Simulation summary

We ran DD-RSH-CAM on Ga incorporated on the Sb sublattice in stibnite Sb2S3 (Wyckoff position 4c, coordinated by 5 S at an average distance of 2.70 Å) and found that its distance from the Ga atom to its nearest neighbour, S (charge 0) is 2.27 Å, its displacement of the Ga atom from the lattice site (charge 0) is 0.65 Å, its distance from the Ga atom to its nearest neighbour, S (charge -2) is 2.69 Å and its displacement of the Ga atom from the lattice site (charge -2) is 0.32 Å.